Q: What does GGA-PBEsol give for intermetallic Ti6CdCu2 [Fmmm, #69]?
A: The N(E) within ~0.4 eV of E_F is 0.958 states/eV per atom, the G_VRH is 43.37 GPa, the E_Hill is 116.5 GPa, the maximum zone-centre vibrational frequency of the computational cell is 299.0 cm^-1, the Poisson's ratio (Voigt–Reuss–Hill average) is 0.343 and the longitudinal sound speed in the polycrystalline material is 5.435 km s⁻¹.

Q: What does BEEF-vdW give for Ca4YScSe6 [C2/m]?
A: The N(E) within ~0.4 eV of E_F is 0.432 states/eV per atom.

Task: estimate the rVV10 result for ZrW3S7Se [P3m1, #156].
Answer: N(E) within ~0.4 eV of E_F 0.413 states/eV per atom, G_VRH 33.00 GPa, E_Hill 80.48 GPa, elastic constant C11 148.2 GPa, elastic constant C12 18.68 GPa and elastic constant C13 20.26 GPa

Task: estimate the HSE12 result for Ti3C2Ge [P63/mmc].
Answer: N(E) within ~0.4 eV of E_F 0.238 states/eV per atom

Q: What does DFT-LDA give for intermetallic Ti2NbIr9 [P-3m1, #164]?
A: The N(E) within ~0.4 eV of E_F is 0.568 states/eV per atom and the energy of mixing ΔE_mix (reference states: TiIr3 and NbIr3, both in space group Pm-3m) is -8.500 meV/atom.

Task: estimate the TM result for intermetallic HfScPdAu3 [Imm2, #44].
Answer: N(E) within ~0.4 eV of E_F 0.340 states/eV per atom

Task: estimate the HSE06 hybrid DFT result for rock-salt TiC.
Answer: N(E) within ~0.4 eV of E_F 0.088 states/eV per atom

Task: estimate the optB88-vdW result for intermetallic Sc2PdZn [P4/mmm, #123].
Answer: N(E) within ~0.4 eV of E_F 0.756 states/eV per atom

Task: estimate the r²SCAN+SOC result for ScAuCu [P4/mmm].
Answer: N(E) within ~0.4 eV of E_F 0.324 states/eV per atom

Task: estimate the optB86b-vdW+SOC result for CrCu3Te2Se2 [Cmm2, #35].
Answer: N(E) within ~0.4 eV of E_F 0.389 states/eV per atom, maximum local spin moment 1.498 μ_B and maximum absolute site-resolved orbital moment m_orb 0.006 μ_B

Task: estimate the r2SCAN meta-GGA result for TaNbCo4Al6 [I4/mmm] (+0.5% biaxial strain in the (100) plane).
Answer: N(E) within ~0.4 eV of E_F 0.488 states/eV per atom, ΔE vs. the undeformed cell 0.636 meV/atom and half-trace of the in-plane stress tensor (compression negative) 1.589 GPa

Task: estimate the PBEsol+SOC result for D022 TaAl3.
Answer: N(E) within ~0.4 eV of E_F 0.190 states/eV per atom